DFT results

Ga2 Ge1 O6 Zn1 (I4/m) was studied in HSE06@PBE (remark: doubtful: the gap is so narrow that the bands may be crossed or inverted), where its theoretical lowest direct bandgap equals 0.160 eV.

Within PET-OMat-S (machine-learned potential), C15 ScAl2 (Fd-3m) is found to have a shear modulus (VRH average) of 71.88 GPa, a Young's modulus E in the Hill approximation of 169.3 GPa, a second-order elastic constant C11 of 186.9 GPa, a second-order elastic constant C12 of 37.96 GPa, a second-order elastic constant C44 of 70.21 GPa and a ν_VRH of 0.178.